First-principles data

ordered Cs0.5K0.5O4Br (#166) by HSE06+BSE => binding energy of the lowest direct exciton 3.433 eV, energy of the lowest bright exciton 4.434 eV
Hf2Ge (I4/mcm), As substituting for Ge, 1 in 8 by PBEsol+SOC => substitution energy -0.51 eV
ordered In0.875Ga0.125Se0.625S0.375 (#156) by GW (G0W0@r2SCAN) => calculated widest gap near the Fermi level 1.328 eV, calculated gap between filled and empty levels 1.328 eV
Si5C (#10), neutral C monovacancy, 48-site supercell by SG4 => density of states within about 0.4 eV of the Fermi level 0.180 states/eV per atom
Zn2HgCd4S7 (#8), Sb replacing S (site 3 of 7), 1 of 21 replaced by HSE06 => calculated gap between filled and empty levels 0.919 eV, net spin moment of the cell 1 μB, largest spin moment on one atom 0.280 μB
Al5AgCo (#8) by r2SCAN => density of states within about 0.4 eV of the Fermi level 0.366 states/eV per atom, spin polarisation near the Fermi level -18.36 %, largest spin moment on one atom 0.992 μB
ordered Ga0.5Al0.5P0.5As0.5 (#25), neutral Ga-on-As antisite defect, 32-site supercell by PBEsol (remark: doubtful) => net spin moment of the cell 0.220 μB, largest spin moment on one atom 0.042 μB
AlCuV, slab cut parallel to the (001) plane, ≈8-Å-thick layer by r2SCAN => density of states within about 0.2 eV of the Fermi level 0.559 states/eV per atom